| formula | space group | system | method | remark | result | experiment |
|---|---|---|---|---|---|---|
| BaAgSbSe₃ | P2₁/m | - | DFT (PBEsol) | - | atomic volume 27.1 Å³ per atom | - |
| TaW₃Mo₈ | Immm | (001) surface, t_film = 4.7 Å | EAM (force field) | - | specific surface energy 2.35 J m⁻² | - |
| PtPd₅Ag₄ | P4/mmm | neutral antisite platinum on the silver sublattice (site 2 of 2), 40-atom host supercell, chemical potentials taken from the elemental phases | DFT (r2SCAN) | - | E_form 0.13 eV | - |
| MnPtCu₂ | I4/mmm | - | r2SCAN+rVV10 | - | D(E) averaged from about 0.4 eV below to about 0.4 eV above EF 0.341 states/eV per atom; spin polarization ratio near the Fermi energy -14.60 %; largest atomic spin magnetic moment 4.044 μ_B | - |
| Ta₇VCr₂Mn₂ | I4mm | - | DFT (r2SCAN) | - | mass density 13.86 g cm⁻³; ⟨dNN⟩ 2.636 Å; a 4.361 Å; length of lattice vector c 19.30 Å; average distance between V and its 14 nearest neighbours 2.880 Å; average distance between Ta and its 14 nearest neighbours 2.906 Å | - |
| V₂MoO₆ | P4₂/mnm | (001) surface, t_film = 4.1 Å | DFT (PBEsol) | - | workfunction 4.25 eV | - |
| 1:2 ordered perovskite Ba₃CaTa₂O₉ | - | tantalum-site niobium, 1/6 substitution | hybrid DFT (HSE06) | - | a 5.900 Å; length of lattice vector c 7.297 Å; average distance from the dopant site to its 6 nearest neighbors 2.007 Å; ΔV/V (per-atom volumes) -0.001 % | - |
| Cr₃PdN | Pm3̄m | nitrogen-site oxygen, 25% O doping | HISS | not the ground state; doubtful | D(E) averaged from about 0.4 eV below to about 0.4 eV above EF 0.300 states/eV per atom | - |
| UPt | Cmcm | - | WC | - | D(E) averaged from about 0.2 eV below to about 0.2 eV above EF 2.201 states/eV per atom; mean magnitude of the group velocity on the Fermi surface 1.318 10⁵ m/s; spin polarization ratio near the Fermi energy 40.63 % | - |
| CuPdBiSe3 | P212121 | (001) surface, 20.0 Å film | hybrid DFT (HSE06) | - | computed minimum direct energy gap 1.387 eV | - |
| BaMg₂AuAg | I4mm | (100) surface, t_film = 4.5 Å | PET-OMAD-S (machine-learned potential) | - | specific surface energy 0.67 J m⁻² | - |
| Y₈Si₃Te₃Se | R3̄m | neutral tellurium-site vacancy, cell size N_atoms = 30 | DFT-LDA | - | D(E) averaged from about 0.4 eV below to about 0.4 eV above EF 0.524 states/eV per atom | - |
| MgZn2-type ZrRe₂ | - | - | AM05 | - | D(E) averaged from about 0.4 eV below to about 0.4 eV above EF 0.946 states/eV per atom | - |
| YMoO₄ | I4₁/amd | - | DFT-LDA | - | net magnetization 0.14 μB/atom | - |
| Sr₂Au₂Al | Fdd2 | - | DFT (PBEsol) | - | D(E) averaged from about 0.4 eV below to about 0.4 eV above EF 0.585 states/eV per atom | - |
| B2 CoFe | - | - | DFT (r2SCAN) | - | D(E) averaged from about 0.4 eV below to about 0.4 eV above EF 0.411 states/eV per atom; spin polarization ratio near the Fermi energy -35.82 %; largest atomic spin magnetic moment 3.098 μ_B | ordered moment = 2.8 μB (for Fe, ordered alloy, approximate, neutron diffraction and magnetization) |
| MnPt₄Ni₅ | P4/m | - | hybrid DFT (HSE06) | - | computed bandgap energy 0.00 eV | - |
| Li₃BaTa₄O₁₂ | Im3̄ | neutral antisite tantalum on the lithium sublattice, cell size N_atoms = 40 | TM | - | D(E) averaged from about 0.4 eV below to about 0.4 eV above EF 0.314 states/eV per atom | - |
| WAl₁₂ | Im3̄ | tungsten-site titanium, 1/4 substitution | hybrid DFT (HSE06) | - | D(E) averaged from about 0.4 eV below to about 0.4 eV above EF 0.343 states/eV per atom | - |
| Pt₈Ni | I4/mmm | (001) surface, t_film = 7.7 Å | hybrid DFT (HSE06) | - | D(E) averaged from about 0.2 eV below to about 0.2 eV above EF 0.521 states/eV per atom; spin polarization ratio near the Fermi energy -7.34 %; largest atomic spin magnetic moment 1.562 μ_B | - |
| Y₂V₂O₇ | C2/m | - | DFT (r2SCAN) | - | atomic volume 14.4 Å³ per atom | - |
| In2PSb | I-42d | (110) surface, 6.6 Å film | DFT (r2SCAN) | - | electron affinity χ 4.45 eV | - |
| gamma-Ni₂SiO₄ | - | silicon-site silver, 1/4 substitution | DFT (PBEsol) | - | total magnetization of the cell 12.98 μ_B; largest atomic spin magnetic moment 1.488 μ_B | - |
| SbVS₄ | C2/m | 2D sheet, 2-layer slab | HSE06+D3(BJ) | - | net magnetization 0.33 μB/atom | - |
| K₂SrZn₂Se₃S | Cm | - | DFT (PBEsol) | - | directional harmonic mean hole mass ⟨1/mh*⟩⁻¹ 0.699 mₑ | - |
| CaZn2Sn2 | P4/nmm | neutral Zn-on-Sn antisite (4-fold site), 30-atom cell | hybrid DFT (HSE06) | - | D(E) averaged from about 0.4 eV below to about 0.4 eV above EF 0.200 states/eV per atom | - |
| Ta₃NbMo₂ | P4/mmm | - | PET-OMat-S (machine-learned potential) | - | G_VRH 47.25 GPa; VRH Young's modulus 131.6 GPa; stiffness matrix element C11 303.8 GPa; stiffness matrix element C12 162.3 GPa; stiffness matrix element C13 155.6 GPa; stiffness matrix element C33 291.5 GPa | - |
| Ru₃IrNiAl₅ | P4mm | nickel-site platinum, 1/4 substitution | r2SCAN-L | doubtful: it includes the strain energy of another functional's geometry | substitutional energy -0.73 eV | - |
| BiGaO₃ | Pmc2₁ | neutral oxygen-site vacancy (site 3 of 3), 30-atom host supercell, chemical potentials taken from the elemental phases | DFT-LDA | doubtful: it includes the strain energy of another functional's geometry | E_form 4.50 eV | - |
| AuAg₂SiSe₄ | I4̄2m | (100) surface, t_film = 14.4 Å | DFT (r2SCAN) | - | ⟨dNN⟩ 2.387 Å; film thickness measured between the outermost atomic centers 14.57 Å; separation of the closest pair of atoms 2.220 Å | - |
| K₃WO₃F₃ | R3 | oxygen-site nitrogen, 1/9 substitution | DFT (r2SCAN) | - | total magnetization of the cell 1 μ_B; largest atomic spin magnetic moment 0.612 μ_B | - |
| YOs₂Si₂ | I4/mmm | neutral osmium interstitial, cell size N_atoms = 25 | r2SCAN+SOC | - | D(E) averaged from about 0.4 eV below to about 0.4 eV above EF 0.494 states/eV per atom | - |